Sn2Pb3Se5 (No. 12), fixed Pb3Sn2S5 cell; GGA-PBEsol; theoretical bandgap: 0.00 eV
Al2Sc5N7 (No. 166), +1.5% uniaxial deformation along [11-20]; GGA-PBE; theoretical bandgap: 0.31 eV
columbite Nb2CaO6, under biaxial strain of +1.5% in the (001) plane; GGA-PBE; theoretical bandgap: 3.81 eV
NbTa2AsO10 (No. 38), under biaxial strain of -1.5% in the (001) plane; HSE06@PBE; theoretical bandgap: 4.95 eV